First-principles data

When monoclinic LaHS$_{2}$ in P2$_{1}$/m, no. 11 is calculated with BLYP (remark: doubtful: it includes the strain energy of another functional's geometry), the formation enthalpy is -1.4 eV atom⁻¹.

When rhombohedral CdAl$_{4}$As$_{4}$Se in R3m, no. 160 is calculated with DFT-HSE06, the formation enthalpy is -0.6 eV atom⁻¹.

We ran DFT-r2SCAN on orthorhombic Ta$_{6}$Mo$_{3}$W$_{2}$Co in Immm, no. 71 and found that its formation enthalpy is -0.1 eV atom⁻¹.

When rhombohedral Na$_{3}$SmBr$_{6}$ in R-3, no. 148 is calculated with MACE-MPA-0 (machine-learned potential), the formation enthalpy is -1.8 eV atom⁻¹.

We ran DFT-r2SCAN on Pb4Sn4SeS5Te2 in Fmm2 and found that its formation enthalpy is -0.5 eV atom⁻¹.

When monoclinic La$_{2}$Mo$_{2}$C$_{3}$ in C2/m, no. 12 is calculated with vdW-DF-cx (remark: doubtful: it includes the strain energy of another functional's geometry), the formation enthalpy is -0.3 eV atom⁻¹.

We ran DFT (LDA) on tetragonal SrCuNiP$_{2}$ in I-4m2, no. 119 (remark: doubtful: it includes the strain energy of another functional's geometry) and found that its formation enthalpy is -0.8 eV atom⁻¹.

We ran PET-OMat-S (machine-learned potential) on monoclinic Co$_{4}$Fe$_{4}$PdPt$_{3}$Ni$_{4}$ in C2/m, no. 12 and found that its formation enthalpy is -0.1 eV atom⁻¹.

When hexagonal WPt$_{3}$ in P6$_{3}$/mmc, no. 194 is calculated with SCAN+rVV10 (remark: doubtful: it includes the strain energy of another functional's geometry), the formation enthalpy is -0.3 eV atom⁻¹.

When YSc4 in I4/m is calculated with DFT-r2SCAN, the formation enthalpy is 0.1 eV atom⁻¹.

When monoclinic Sc$_{6}$As$_{2}$SeS in Pm, no. 6 is calculated with SG4, the formation enthalpy is -1.3 eV atom⁻¹.

When tetragonal Rh$_{6}$CoNiAl$_{8}$ in I4/mmm, no. 139 is calculated with DFT-HSE06 (remark: doubtful: it includes the strain energy of another functional's geometry), the formation enthalpy is -1.1 eV atom⁻¹.

We ran PET-OMat-S (machine-learned potential) on orthorhombic Y$_{2}$CoIn in Cmcm, no. 63 and found that its formation enthalpy is -0.3 eV atom⁻¹.

When monoclinic Lu$_{3}$In$_{3}$Te$_{5}$Se in Cm, no. 8 is calculated with DFT-HSE06, the formation enthalpy is -1.1 eV atom⁻¹.

When SrCaAu3Ag in C2 is calculated with vdW-DF (remark: doubtful: it includes the strain energy of another functional's geometry), the formation enthalpy is -0.7 eV atom⁻¹.

When orthorhombic HfRhAl in Pnma, no. 62 is calculated with DFT-r2SCAN, the formation enthalpy is -0.9 eV atom⁻¹.

We ran DFT-r2SCAN on tetragonal TaCo$_{4}$Al$_{5}$ in P4/mmm, no. 123 and found that its formation enthalpy is -0.5 eV atom⁻¹.

We ran AM05 on ScInN2 in Pmc21 (remark: doubtful: it includes the strain energy of another functional's geometry) and found that its formation enthalpy is -0.8 eV atom⁻¹.

When tetragonal RhPt$_{5}$ in P4/mmm, no. 123 is calculated with SCAN+rVV10 (remark: doubtful: it includes the strain energy of another functional's geometry), the formation enthalpy is 0.0 eV atom⁻¹.

When monoclinic CsTaSBr$_{4}$ in C2, no. 5 is calculated with PET-MAD-S 1.6 (machine-learned potential), the formation enthalpy is -1.5 eV atom⁻¹.

When tetragonal Cs$_{3}$RbPd$_{2}$H$_{8}$ in P-4, no. 81 is calculated with WC (remark: doubtful: it includes the strain energy of another functional's geometry), the formation enthalpy is -0.3 eV atom⁻¹.

When cubic Cs$_{2}$AgPbCl$_{6}$ in Fm-3m, no. 225 is calculated with DFT-r2SCAN, the formation enthalpy is -1.6 eV atom⁻¹.

We ran DFT-PBEsol on orthorhombic PtAu$_{3}$ in Pmmm, no. 47 and found that its formation enthalpy is 0.0 eV atom⁻¹.

When Ti3B4 in Immm is calculated with DFT (LDA) (remark: doubtful: it includes the strain energy of another functional's geometry), the formation enthalpy is -1.0 eV atom⁻¹.

When cubic TaTi$_{3}$Ru$_{4}$ in Im-3m, no. 229 is calculated with DFT-r2SCAN, the formation enthalpy is -0.7 eV atom⁻¹.

We ran DFT-PBEsol on monoclinic La$_{3}$NTeSe in P2$_{1}$/m, no. 11 and found that its formation enthalpy is -1.6 eV atom⁻¹.

We ran r²SCAN+rVV10 on rhombohedral FeGa in R-3m, no. 166 (remark: doubtful: it includes the strain energy of another functional's geometry) and found that its formation enthalpy is -0.1 eV atom⁻¹.

When rhombohedral Co$_{2}$Cu$_{5}$Al in R-3m, no. 166 is calculated with DFT-r2SCAN, the formation enthalpy is 0.1 eV atom⁻¹.

When Sr2Zn2BiAsF2 in Imma is calculated with DFT-r2SCAN, the formation enthalpy is -2.0 eV atom⁻¹.

We ran DFT-HSE06 on rhombohedral BaReF$_{6}$ in R-3m, no. 166 and found that its formation enthalpy is -3.0 eV atom⁻¹.

When monoclinic AuNi$_{3}$Sn$_{3}$ in Cm, no. 8 is calculated with DFT-r2SCAN, the formation enthalpy is -0.1 eV atom⁻¹.

We ran DFT-HSE06 on Sn3Ge4 in C2/m (remark: doubtful: it includes the strain energy of another functional's geometry) and found that its formation enthalpy is 0.0 eV atom⁻¹.